According to r2SCAN+rVV10, La3TeI7 (P3m1) has an electrons per atom (filled shells, La 5d) of 1.8, an electrons per atom (filled shells, La 4f) of 0.2, a band centre from the valence band top (filled shells, La 4f) of -0.82 eV, an electrons per atom (filled shells, Te 5s) of 1.8, a band centre from the valence band top (filled shells, Te 5s) of -8.96 eV and an electrons per atom (filled shells, Te 5p) of 4.5.
At the r2SCAN+rVV10 level, KAs4O6I (P6/mmm) shows an electrons per atom (filled shells, O 2p) of 4.8, a band centre from the valence band top (filled shells, O 2p) of -4.32 eV, an electrons per atom (filled shells, I 5p) of 5.5 and a band centre from the valence band top (filled shells, I 5p) of -1.50 eV.
At the r2SCAN level, SrPd2Ga4 (Pnma) shows an electrons per atom (filled shells, Pd 4d) of 9.3, a band centre from the Fermi level (filled shells, Pd 4d) of -3.64 eV, an electrons per atom (filled shells, Ga 4s) of 1.2, a band centre from the Fermi level (filled shells, Ga 4s) of -6.34 eV, an electrons per atom (filled shells, Ga 4p) of 2.2 and a band centre from the Fermi level (filled shells, Ga 4p) of -3.29 eV.
According to r2SCAN, Fe6RhIr (P4/mmm) has an electrons per atom (filled shells, Fe 3d) of 6.7, a band centre from the Fermi level (filled shells, Fe 3d) of -2.76 eV, an electrons per atom (filled shells, Rh 4d) of 8.4, a band centre from the Fermi level (filled shells, Rh 4d) of -3.20 eV, an electrons per atom (filled shells, Ir 5d) of 8.1 and a band centre from the Fermi level (filled shells, Ir 5d) of -3.37 eV.
At the r2SCAN level, BaIr2In3 (Cmcm) shows an electrons per atom (filled shells, In 5p) of 2.3 and a band centre from the Fermi level (filled shells, In 5p) of -3.22 eV.
According to r2SCAN, Ni3RuSi4 (Pm) has an electrons per atom (filled shells, Ni 3d) of 8.9, a band centre from the Fermi level (filled shells, Ni 3d) of -2.85 eV, an electrons per atom (filled shells, Ru 4d) of 7.6, a band centre from the Fermi level (filled shells, Ru 4d) of -3.39 eV, an electrons per atom (filled shells, Si 3p) of 2.8 and a band centre from the Fermi level (filled shells, Si 3p) of -4.68 eV.
According to r2SCAN, Ba2MgAg6Al (R-3m) has an electrons per atom (filled shells, Ba 5p) of 6.0, a band centre from the Fermi level (filled shells, Ba 5p) of -14.41 eV, an electrons per atom (filled shells, Ag 4d) of 9.9, a band centre from the Fermi level (filled shells, Ag 4d) of -5.07 eV, an electrons per atom (filled shells, Al 3p) of 3.0 and a band centre from the Fermi level (filled shells, Al 3p) of -2.47 eV.
At the r2SCAN level, ZrTaOs (Imma) shows an electrons per atom (filled shells, Zr 4d) of 3.0, a band centre from the Fermi level (filled shells, Zr 4d) of -2.06 eV, an electrons per atom (filled shells, Ta 5d) of 4.0, a band centre from the Fermi level (filled shells, Ta 5d) of -2.51 eV, an electrons per atom (filled shells, Os 5d) of 6.9 and a band centre from the Fermi level (filled shells, Os 5d) of -3.03 eV.
According to r2SCAN, Sm2CuAs3O (Pnma) has an electrons per atom (filled shells, As 4p) of 3.6, a band centre from the Fermi level (filled shells, As 4p) of -3.26 eV, an electrons per atom (filled shells, O 2p) of 4.8 and a band centre from the Fermi level (filled shells, O 2p) of -4.75 eV.
At the r2SCAN+rVV10 level, C16H13BrN4O4S (P-1) shows an electrons per atom (filled shells, N 2p) of 3.0, a band centre from the valence band top (filled shells, N 2p) of -5.02 eV, an electrons per atom (filled shells, S 3p) of 1.5, a band centre from the valence band top (filled shells, S 3p) of -7.47 eV, an electrons per atom (filled shells, Br 4p) of 5.0 and a band centre from the valence band top (filled shells, Br 4p) of -2.56 eV.
According to r2SCAN, Mg2In6Bi (C2/m) has an electrons per atom (filled shells, In 5s) of 1.4, a band centre from the Fermi level (filled shells, In 5s) of -4.71 eV, an electrons per atom (filled shells, In 5p) of 2.0, a band centre from the Fermi level (filled shells, In 5p) of -3.46 eV, an electrons per atom (filled shells, Bi 6s) of 1.9 and a band centre from the Fermi level (filled shells, Bi 6s) of -10.82 eV.
At the r2SCAN level, TlSbF6 (thallium hexafluoroantimonate) (R-3m) shows an electrons per atom (filled shells, Sb 5p) of 0.8, a band centre from the valence band top (filled shells, Sb 5p) of -4.79 eV, an electrons per atom (filled shells, F 2p) of 5.6 and a band centre from the valence band top (filled shells, F 2p) of -2.72 eV.
At the r2SCAN level, Ba6Au2N (P21/c) shows an electrons per atom (filled shells, Ba 5p) of 6.0, a band centre from the Fermi level (filled shells, Ba 5p) of -14.27 eV, an electrons per atom (filled shells, Au 5d) of 9.8, a band centre from the Fermi level (filled shells, Au 5d) of -4.50 eV, an electrons per atom (filled shells, N 2p) of 4.8 and a band centre from the Fermi level (filled shells, N 2p) of -2.08 eV.
At the r2SCAN level, CaY2Cu3 (P4/mmm) shows an electrons per atom (filled shells, Y 4d) of 2.4, a band centre from the Fermi level (filled shells, Y 4d) of -1.94 eV, an electrons per atom (filled shells, Cu 3d) of 9.7 and a band centre from the Fermi level (filled shells, Cu 3d) of -3.06 eV.
According to r2SCAN, CsRbTc2O8 (R-3m) has an electrons per atom (filled shells, O 2p) of 4.7 and a band centre from the valence band top (filled shells, O 2p) of -1.46 eV.
According to r2SCAN, TiAuZnAl (Pmmm) has an electrons per atom (filled shells, Ti 3d) of 3.1, a band centre from the Fermi level (filled shells, Ti 3d) of -1.47 eV, an electrons per atom (filled shells, Au 5d) of 9.6, a band centre from the Fermi level (filled shells, Au 5d) of -5.38 eV, an electrons per atom (filled shells, Zn 3d) of 9.9 and a band centre from the Fermi level (filled shells, Zn 3d) of -7.39 eV.
According to r2SCAN, Ca2YSn9 (P4/mmm) has an electrons per atom (filled shells, Y 4d) of 2.2, a band centre from the Fermi level (filled shells, Y 4d) of -2.91 eV, an electrons per atom (filled shells, Sn 5s) of 1.6, a band centre from the Fermi level (filled shells, Sn 5s) of -7.06 eV, an electrons per atom (filled shells, Sn 5p) of 2.7 and a band centre from the Fermi level (filled shells, Sn 5p) of -3.11 eV.
At the r2SCAN level, VCoNi (Cmcm) shows an electrons per atom (filled shells, V 3d) of 4.0, a band centre from the Fermi level (filled shells, V 3d) of -2.50 eV, an electrons per atom (filled shells, Co 3d) of 7.7, a band centre from the Fermi level (filled shells, Co 3d) of -2.78 eV, an electrons per atom (filled shells, Ni 3d) of 8.8 and a band centre from the Fermi level (filled shells, Ni 3d) of -2.35 eV.
According to r2SCAN, Mg2MoGa3 (Cmcm) has an electrons per atom (filled shells, Mo 4d) of 5.8, a band centre from the Fermi level (filled shells, Mo 4d) of -1.87 eV, an electrons per atom (filled shells, Ga 4s) of 1.2, a band centre from the Fermi level (filled shells, Ga 4s) of -6.58 eV, an electrons per atom (filled shells, Ga 4p) of 2.5 and a band centre from the Fermi level (filled shells, Ga 4p) of -3.48 eV.
At the r2SCAN level, Ca2MgAu3Zn4 (P-4m2) shows an electrons per atom (filled shells, Au 5d) of 9.8, a band centre from the Fermi level (filled shells, Au 5d) of -5.03 eV, an electrons per atom (filled shells, Zn 3d) of 10 and a band centre from the Fermi level (filled shells, Zn 3d) of -7.60 eV.
According to r2SCAN+rVV10, C10H8I2N2Pd (C2/c) has an electrons per atom (filled shells, N 2p) of 3.4, a band centre from the valence band top (filled shells, N 2p) of -5.61 eV, an electrons per atom (filled shells, H 1s) of 0.7, a band centre from the valence band top (filled shells, H 1s) of -6.46 eV, an electrons per atom (filled shells, Pd 4d) of 8.9 and a band centre from the valence band top (filled shells, Pd 4d) of -1.95 eV.
According to r2SCAN+rVV10, CaRhSb2 (R3m) has an electrons per atom (filled shells, Rh 4d) of 8.5, a band centre from the Fermi level (filled shells, Rh 4d) of -2.61 eV, an electrons per atom (filled shells, Sb 5s) of 1.7, a band centre from the Fermi level (filled shells, Sb 5s) of -9.60 eV, an electrons per atom (filled shells, Sb 5p) of 3.7 and a band centre from the Fermi level (filled shells, Sb 5p) of -3.08 eV.
At the r2SCAN+rVV10 level, C18H16B2F8N4 (P-1) shows an electrons per atom (filled shells, N 2p) of 3.1, a band centre from the valence band top (filled shells, N 2p) of -4.79 eV, an electrons per atom (filled shells, F 2p) of 5.6 and a band centre from the valence band top (filled shells, F 2p) of -3.58 eV.
At the r2SCAN level, Ta5Nb4Fe (P4/mmm) shows an electrons per atom (filled shells, Ta 5d) of 4.0, a band centre from the Fermi level (filled shells, Ta 5d) of -1.82 eV, an electrons per atom (filled shells, Nb 4d) of 4.3, a band centre from the Fermi level (filled shells, Nb 4d) of -1.76 eV, an electrons per atom (filled shells, Fe 3d) of 6.8 and a band centre from the Fermi level (filled shells, Fe 3d) of -2.11 eV.